| Compound | Space group | System | Theory | Remark | Result |
|---|---|---|---|---|---|
| Cu2Hg2CdBe3Al2Te10 | C2, No. 5 | - | r2SCAN+rVV10 | - | binding energy of a hydrogen-like donor 25.2 meV; orbital radius of a hydrogen-like donor 24.1 Å; static permittivity that screens a point charge 11.7 |
| CaY2Sb3 | Immm, No. 71 | compare: mixture | BEEF-vdW | - | formation energy in BEEF-vdW -1.007 eV per atom; spread of the formation energy over BEEF-vdW's ensemble 0.198 eV per atom; spread of the energy above the mixture of its competing phases 24 meV per atom; share of the ensemble in which it lies below the mixture of its competing phases 0.00 % |
| MnAl | Pmma | (001) surface | r²SCAN | - | work function 4.72 eV |
| Ba2SF2 | P-3m1 | - | r2SCAN+rVV10 | - | bulk modulus 54 GPa |
| TiNi2Pt | Cmcm | (010) surface, no spin | r²SCAN | - | work function 4.86 eV |
| Y4Te4S | I4/m, No. 87 | - | r²SCAN | - | volume 30.1 Å³/atom |
| SrNd3Os4Si12(010) | Imm2, No. 44 | - | r²SCAN | - | work function 4.26 eV |
| Pt3Au | P-3m1 | - | r²SCAN | - | formation energy 0.03 eV/atom |
| SiB12C2(110) | Cm, No. 8 | - | r²SCAN | may be polar | surface energy 3.22 J/m2 |
| RaCoAl4 | Pmma, No. 51 | - | r²SCAN | - | bulk modulus 56 GPa |
| Ti6C5Sb | P6_3/mmc, No. 194 | - | r²SCAN | - | elongation of the equilibrium shape 1; flatness of the equilibrium shape 2.63; share of the equilibrium shape on its main form of face 54 %; mean surface energy of the equilibrium shape 1.52 J/m²; formation energy of a 5 nm particle -0.738 eV per atom; sphericity of the equilibrium shape 0.78 |
| Cd14TiTe16 | P-421m | interstitial Ag | r2SCAN+rVV10 | - | binding energy of one added Ag atom -0.08 eV; volume that one added Ag atom takes up 21.2 Å³; change of the cell's net moment with one Ag atom added 1 μB |
| CaBi2O4 | C2/m | - | G0W0 from r2SCAN (with r2SCAN's spin-orbit coupling added) | - | calculated least direct gap by G0W0 with spin-orbit coupling 3.49 eV; calculated excess of the least direct gap over the band gap by G0W0 with spin-orbit coupling 0.32 eV |
| Hf6MnOs5(100) | Immm, No. 71 | spin-unpolarized | r²SCAN | - | surface energy 2.90 J/m2 |
| HfFeSi2 | Pbam | (110) surface | r²SCAN | - | surface energy 1.91 J/m2 |
| H2Si4C4O | R-3m, No. 166 | - | r²SCAN | - | volume 10.1 Å³/atom |
| Pm4NiO7 | C2/m, No. 12 | - | r²SCAN | - | volume 13.8 Å³/atom |
| InAlO3 | Pnma, No. 62 | H_{i} | the study of a defect in DD-RSH-CAM (with r2SCAN's lattice and size correction) | - | formation energy of interstitial H⁺ at the valence-band top, from H2 gas, by DD-RSH-CAM -2.59 eV |
| Ho5Tm3Ir2Ga2 | F-43m | - | r²SCAN | - | formation energy -0.68 eV/atom |
| Ba2Sr4Al3Sb3O18 | P-3m1, No. 164 | - | r²SCAN | - | density 6.02 g/cm³; energy above competing phases 41 meV/atom; cohesive energy 5.42 eV/atom |
| BaMg2O3 | Immm, No. 71 | - | r²SCAN | - | density 4.90 g/cm³; energy above competing phases 46 meV/atom; cohesive energy 5.19 eV/atom |
| OsPt2Sb2As2Te2 | Pbca | neutral Sb vacancy, Sb-rich | r2SCAN+rVV10 | - | formation energy 3.61 eV |
| BaCdO2(101) | Pnma, No. 62 | - | r²SCAN | - | ionization energy 3.09 eV |
| TaNS | P213 | - | HSE06 | - | calculated band gap 2.51 eV |
| Ti2Nb2Pt5 | I4mm, No. 107 | - | r²SCAN | - | formation energy -0.81 eV/atom |
| LuYCu2O4 | R-3m, No. 166 | - | optB86b-vdW | - | density 6.30 g/cm³; energy above competing phases 19 meV/atom |
| ScPt2In | P6_3/mmc, No. 194 | - | r²SCAN | - | shear modulus 38 GPa; Young's modulus 104 GPa |
| LiSr2Si3 | Fddd, No. 70 | - | r²SCAN | - | density 3.07 g/cm³; energy above competing phases -17 meV/atom; cohesive energy 3.71 eV/atom; states at Fermi level 0.08 per eV per atom |
| BiF3 | P63/mmc | - | HSE06 | - | calculated least direct gap 5.52 eV; calculated band gap with spin-orbit coupling 4.50 eV |
| Mn8Ir9Au5Al4 | Cmmm, No. 65 | - | r²SCAN | - | shear modulus 80 GPa; Young's modulus 210 GPa |
| NaLaSe2 | C2/m, No. 12 | As_{Se} | r2SCAN+rVV10, against HSE06's band edges | - | dopant acceptor level above the valence-band top 0.44 eV; defect's deepest level, from the nearer band edge 0.44 eV |
| AlMo7Si15PO48 | P1, No. 1 | - | r2SCAN+U | the magnetic order is undecided | largest atomic moment 1.06 μB; magnetisation 0.08 T; lead of parallel spins over the best other order -12.4 meV per magnetic atom |